Calculated properties

With HSE06, we obtain for a (110) slab of TaPd (P4/nmm, no. 129) (11.6 Å thick) an electronic density of states near the Fermi level (within about 0.2 eV) of 0.551 states/eV per atom.
Calculations on a (110) slab of Ba2Cd (I4/mmm, no. 139) (8.9 Å thick) with PBEsol yield an electronic density of states near the Fermi level (within about 0.2 eV) of 1.161 states/eV per atom.
With HSE06, we obtain for a (11-20) slab of La3As2S (P-3m1, no. 164) (12.8 Å thick) (remark: doubtful) an electronic density of states near the Fermi level (within about 0.2 eV) of 0.349 states/eV per atom.
With r2SCAN, we obtain for a neutral vacant Sr site (Va_Sr) (next to 4 Ga and 3 Zn) in Sr4Zn3Ga (Pmm2, no. 25) (32-atom host supercell) an electronic density of states near the Fermi level (within about 0.4 eV) of 0.752 states/eV per atom.
Calculations on a neutral vacant Y site (Va_Y) (site 2 of 3) in Y6RuI10 (P-1, no. 2) (34-atom host supercell) with CAM-B3LYP yield a calculated gap between the highest occupied and lowest unoccupied levels of 2.952 eV, a total magnetization of the cell of 1 Bohr magnetons and a highest spin magnetic moment among all atomic sites of 0.142 Bohr magnetons.
With r²SCAN+rVV10, we obtain for a (110) slab of rock salt lead monotelluride (Fm-3m, no. 225) (11.4 Å thick) a calculated energy band gap of 0.49 eV. Experimentally, bulk PbTe (cubic, Fm-3m) has a band gap of 0.31 eV (298 K).
Calculations on CaMgCu2P2 (P-3m1, no. 164) with PET-OMAD-S (machine-learned potential) yield a frequency of the lowest Γ-point optical mode (negative values denote imaginary frequencies) of 105.9 1/cm.
Calculations on a (100) slab of NbNi2Al5 (I4/mmm, no. 139) (5.9 Å thick) with r2SCAN yield a WF of 4.48 eV.